Computed values

At the DFT-r2SCAN level, NbSi in Pnma shows a formation energy of -0.59 eV per atom.
At the DFT-r2SCAN level, BaFe2H6 in P-31m (treated as non-magnetic) shows a formation energy of -0.07 eV per atom.